First-principles data

| Compound | Space group | System | Method | Remark | Result |
|---|---|---|---|---|---|
| hafnium diboride | P6/mmm, #191 | migration of the Nb interstitial | r2SCAN | - | QTAIM (Bader) net atomic charge of Nb at the saddle point 0.40 e; magnetic moment of Nb at the transition state 0 μ_B; defect relaxation volume in the saddle-point configuration 29.0 Å^3; d_min(Nb-B) at the TS 1.99 Å; d_min(Nb-Hf) at the TS 2.07 Å |
| HfC | Fm-3m | Nb on Hf's site | r2SCAN | - | Bader charge on Nb 1.93 e; magnetic moment on the Nb atom 0 μ_B; defect relaxation volume -3.0 Å^3; shortest Nb-C interatomic distance 2.28 Å |
| moly disilicide | I4/mmm, #139 | vacancy-assisted Nb migration, substitutional on the Mo site, paired with V_Mo | r2SCAN | a structure wasn't relaxed in its final electronic state | Bader charge on Nb in the most stable configuration 0.77 e; Nb magnetic moment in the lowest-energy configuration 0 μ_B; relaxation volume in the lowest-energy state 0.4 Å^3; shortest Nb–Si interatomic distance in the most stable configuration 2.61 Å; shortest Nb–Mo interatomic distance in the most stable configuration 3.21 Å |
| Nb dissolved interstitially in a-SiCN:H with 39% H | - | q = 0, mean over supercells | r2SCAN | the glass is a bond-switching model | Bader charge of Nb in the initial state of the migration 1.74 e; total magnetic moment in the initial state of migration 1 μ_B; d_min(Nb–X), X = any atom, migration initial state 1.89 Å; deformation energy of the glass, initial site of the hop 7.88 eV |